{"compound": "TiVSi4", "space_group": "F222", "system": "-2.4% biaxial strain in the (100) plane", "method": "PBE", "longest distance from Ti to its first shell of neighbours [Å]": 2.693, "strain normal to the (100) plane [%]": 0.876}
{"compound": "HfTi2N3", "space_group": "Immm, no. 71", "system": "-2.4% uniaxial strain along [100]", "method": "PBE", "longest distance from Ti to its first shell of neighbours [Å]": 2.195, "mean transverse strain [%]": 0.587}
{"compound": "ZrTiSi4", "space_group": "F222", "system": "+3% uniaxial strain along [001]", "method": "PBEsol", "longest distance from Ti to its first shell of neighbours [Å]": 2.879, "mean transverse strain [%]": -0.443}
{"compound": "TiNbGe2", "space_group": "Amm2, no. 38", "system": "-0.75% biaxial strain in the (100) plane", "method": "PBEsol", "longest distance from Ti to its first shell of neighbours [Å]": 3.037, "strain normal to the (100) plane [%]": 0.539}
{"compound": "HfZr2TiO8", "space_group": "Cm, no. 8", "system": "-3.6% uniaxial strain along [100]", "method": "r2SCAN", "longest distance from Ti to its first shell of neighbours [Å]": 2.028, "mean transverse strain [%]": 1.218}
{"compound": "Ba2TiPbO6", "space_group": "Amm2, no. 38", "system": "+2.4% biaxial strain in the (100) plane", "method": "PBEsol", "longest distance from Ti to its first shell of neighbours [Å]": 1.907, "strain normal to the (100) plane [%]": -1.647}
{"compound": "Ti3MoAl8", "space_group": "Imm2, no. 44", "system": "+1.5% biaxial strain in the (001) plane", "method": "PBEsol", "longest distance from Ti to its first shell of neighbours [Å]": 3.016, "strain normal to the (001) plane [%]": -1.163}
{"compound": "ZrTiSiGe", "space_group": "Pmmm", "system": "+1% uniaxial strain along [001]", "method": "r2SCAN", "longest distance from Ti to its first shell of neighbours [Å]": 3.059}
{"compound": "Ti2CuAl3", "space_group": "Cm", "system": "-0.75% biaxial strain in the (010) plane", "method": "r2SCAN", "longest distance from Ti to its first shell of neighbours [Å]": 2.942, "strain normal to the (010) plane [%]": 0.764}
{"compound": "hafnium titanate", "space_group": "Pmmn, no. 59", "system": "at 5 GPa", "method": "PBE", "longest distance from Ti to its first shell of neighbours [Å]": 1.961, "change in volume [%]": -3.062}
{"compound": "TiMoP", "space_group": "Pmn2_1, no. 31", "method": "PBEsol", "longest distance from Ti to its first shell of neighbours [Å]": 2.755}
{"compound": "HfZr2TiSi4", "space_group": "Pmm2, no. 25", "system": "at 4 GPa", "method": "LDA", "longest distance from Ti to its first shell of neighbours [Å]": 3.270, "change in volume [%]": -2.918}
{"compound": "TiTa2NbC4", "space_group": "Cmmm, no. 65", "system": "+1.6% biaxial strain in the (001) plane", "method": "LDA", "longest distance from Ti to its first shell of neighbours [Å]": 2.209, "strain normal to the (001) plane [%]": -0.890}
{"compound": "HfZrTi2Se8", "space_group": "C222, no. 21", "system": "-2.25% biaxial strain in the (010) plane", "method": "r2SCAN", "longest distance from Ti to its first shell of neighbours [Å]": 2.555, "strain normal to the (010) plane [%]": 2.943}
{"compound": "Ti2Sn2S5Te3", "space_group": "Pm, no. 6", "system": "+1.2% biaxial strain in the (001) plane", "method": "PBE+D3(BJ)", "longest distance from Ti to its first shell of neighbours [Å]": 2.488, "strain normal to the (001) plane [%]": -0.983}
{"compound": "Ba2TiOF6", "space_group": "Cc, no. 9", "system": "-3% uniaxial strain along [010]", "method": "PBEsol", "longest distance from Ti to its first shell of neighbours [Å]": 2.055, "mean transverse strain [%]": 1.094}